Q: What does PBEsol+DMFT give for a (110) slab of tetragonal MgSc$_3$Pd$_2$ (#123) (thickness t = 7.1 Å)?
A: The largest lasting moment of a d shell in the paramagnet is 0.000 μB, the largest instantaneous moment of a d shell is 0.764 μB and the mass enhancement of the quasiparticles is 1.002.

Task: estimate the PBEsol+DMFT result for P substituting for S (site 2 of 3) in TiMn2S6 (P-3m1) (1 in 24).
Answer: largest lasting moment of a d shell in the paramagnet 3.025 μB and largest instantaneous moment of a d shell 3.281 μB